Computed values

GaIn3Co2Fe [C2/m]; PBEsol (remark: doubtful); energy of mixing from FeCo2In4 and FeCo2Ga4 in the I4/mmm structure 47.73 meV/atom; Poisson's ratio (Hill average) 0.267; longitudinal speed of sound in a polycrystal 4.794 km/s; transverse speed of sound in a polycrystal 2.701 km/s; elastic Debye temperature 357.0 K